Calculations on the reaction Al* + 3 F* + H(Me2amd)(g) → Al vacancy + AlF2(Me2amd)(g) + HF(g) (Me2amd = N,N'-dimethylacetamidinate) at a top Al atom (originally bonded to 5 F) on fivefold-coordinated site on the α-AlF3 (01-12) surface (1.92 nm² surface cell) with RPBE//r²SCAN+rVV10 (remark: r2SCAN+rVV10 missed its lab check on which materials etch) yield an overall reaction energy, normalised to the number of atoms removed of 2.98 eV. Calculations on the reaction Hf* + 4 F* + 3 Al(CH3)3(g) → Hf vacancy + HfF(CH3)3(g) + 3 AlF(CH3)2(g) at a top Hf atom (originally bonded to 6 F) on (100) HfF4 (1.52 nm² surface cell) with ωB97M-V//r²SCAN+rVV10 (remark: r2SCAN+rVV10 missed its lab check on which materials etch) yield an overall reaction energy, normalised to the number of atoms removed of 4.36 eV. Calculations on the reaction Al* + 3 F* + HNMe2(g) → Al vacancy + AlF2(NMe2)(g) + HF(g) at a top Al atom (originally bonded to 3 O and 3 F) on fluorinated α-Al2O3(0001) with 15.3×10¹⁴ F/cm² (1.37 nm² surface cell) with rev-vdW-DF2//r²SCAN+rVV10 (remark: r2SCAN+rVV10 missed its lab check on which materials etch) yield an overall reaction energy, normalised to the number of atoms removed of 4.85 eV. With RPBE//r²SCAN+rVV10, we obtain for the etch reaction ZrF4(s) + NH3(g) → ZrF4(NH3)(g) of bulk ZrF4 [C2/c] (remark: only r2SCAN+rVV10 has a lab check's verdict) an overall reaction energy, normalised to the number of atoms removed of -0.31 eV.